We ran DFT-r2SCAN on the (001) surface plane of Li₅Ir₃ (Fmmm) (remark: perhaps lowered by a distortion) and found that its surface energy per unit area is 0.78 J/m².

When LaSc7In8Se16 (C2/m) is calculated with HSEsol, the theoretical density is 5.39 g/cm^3 and the energy relative to competing phases is 69 meV atom⁻¹.